Computed values

ZrRhAl (P-62m) | r2SCAN | colour CIELAB (L*): 80 | colour CIELAB (a*): -2 | colour CIELAB (b*): 5 | colour CIELAB (C*): 5
Zr2Mn3Al (P63/mmc) | r2SCAN | colour CIELAB (L*): 79 | colour CIELAB (a*): 1 | colour CIELAB (b*): 2 | colour CIELAB (C*): 3